DFT results

| Formula | Case | Functional | Remark | Mean Cl-Y ICOHP (added Cl bonded to 3 Y) [eV] | Mean Cl-Y bond order ICOBI (added Cl bonded to 3 Y) |
|---|---|---|---|---|---|
| hydroxylated bixbyite Y2O3(111), with 3.1 bridging OH per nm², after adsorbing 3.1 HCl per nm² | 1.94 nm² cell | r²SCAN+rVV10 | a rebuilt layer, which a real surface needn't reach; from a provisional projection | -2.02 | 0.29 |